Calculations on orthorhombic YSeBr (Pmmn) with r²SCAN yield a volumetric mass density of 4.25 g/cm3, an energy relative to the most stable decomposition products of -8 meV atom⁻¹ and a cohesive energy (E_coh) of 4.85 eV/atom.
Calculations on Zr5Sn3O (P63/mcm) with r²SCAN yield a V/N of 19.8 Å³/atom.
With r²SCAN, we obtain for wurtz-stannite Cu₂MgSiSe₄ a minimum swap energy ΔE_swap over pairs of unlike atoms of 0.27 eV.
Calculations on Cᵢ in rhombohedral Mo₃C₂ (R-3c) with r²SCAN yield an interstitial carbon binding energy of -0.78 eV, a relaxation volume of one C interstitial of 3.8 Å^3 and a M_tot(host cell + one C atom) − M_tot(host cell) of 0.00 μB.